r2SCAN gives MnFeB (space group Pnma) a field gradient Vzz (B) of -0.41 ×10²¹ V/m², a field gradient's asymmetry (B) of 0.90, a quadrupole coupling size (B) of 0.402 MHz and a highest NQR line (B) of 0.227 MHz.
r2SCAN+rVV10 gives CuBi (space group Pmma, No. 51) a colour CIELAB (L*) of 80, a colour CIELAB (a*) of 2, a colour CIELAB (b*) of -1 and a colour CIELAB (C*) of 2.
r2SCAN predicts that ordered K0.2Na0.8F (space group C2/m, No. 12) has a formation energy of -2.91 eV per atom.
r2SCAN+rVV10 predicts that Cs5BiO4F2 (space group Amm2, No. 38) has an energy above hull of 39 meV/atom, a cohesive energy of 3.54 eV/atom, a density of 5.07 g/cm³ and a formation energy with spin-orbit coupling of -1.879 eV/atom.